MgAuZn (Pm); DFT (PBEsol); bulk modulus 92 GPa
Pd3RhZn4 (P4/mmm, #123); PET-OMat-S (machine-learned potential); bulk modulus 146 GPa
AlC2SnY6 (Fm-3m, #225); hybrid DFT (HSE06); bulk modulus 87 GPa
Ag2CdSnTe4 (I-42m, #121); DFT (PBEsol); bulk modulus 45 GPa
KVBr6 (F-43m); DFT (PBEsol); bulk modulus 11 GPa
Sr2AuGe (Amm2); DFT (PBEsol); bulk modulus 41 GPa
NiSi2Sr (R3m, #160); DFT (PBEsol); bulk modulus 85 GPa
AgCu4In (F-43m, #216); DFT (PBEsol); bulk modulus 130 GPa
Y2CdCu (P4/mmm); DFT (PBEsol); bulk modulus 70 GPa
AlNb (Fd-3m, #227); DFT (PBEsol); bulk modulus 149 GPa
LiLuSTe (P3m1); HISS; bulk modulus 44 GPa
Mg2AuN (R3m); PET-OMAD-S (machine-learned potential); bulk modulus 93 GPa
Ti3NbRu (R3m); hybrid DFT (HSE06); bulk modulus 166 GPa
AlCoPtTi (F-43m, #216); hybrid DFT (HSE06) (remark: not the ground state); bulk modulus 185 GPa
Ba2CuGe6Pt (Amm2, #38); MACE-MPA-0 (machine-learned potential); bulk modulus 62 GPa
Mo5Sc (Cmmm, #65); DFT (PBEsol); bulk modulus 219 GPa
Rh3Ti2Y (P4/mmm, #123); DFT (PBEsol); bulk modulus 162 GPa
Ag2CdHfS2Te2 (Fmm2); PET-OMat-S (machine-learned potential); bulk modulus 43 GPa
Ag2HfTe4Zn (I-4, #82); SevenNet-l3i5 (machine-learned potential); bulk modulus 38 GPa
CuLaO2 (P63/mmc, #194); PET-MAD-S 1.6 (machine-learned potential); bulk modulus 104 GPa [lab value: CuLaO2 (delafossite, R-3m): bulk modulus = 154 GPa (powder, 298 K, 3rd-order Birch-Murnaghan fit, high-pressure XRD)]
ordered Ta0.5Nb0.5W5 (P-1, #2); DFT (PBEsol); bulk modulus 300 GPa
C2HfN2Ti3 (P4/mmm, #123); DFT (PBEsol); bulk modulus 274 GPa
Pd2W (Immm, #71); SevenNet-0 (machine-learned potential); bulk modulus 242 GPa
C3Ti2V (Immm, #71); HISS; bulk modulus 317 GPa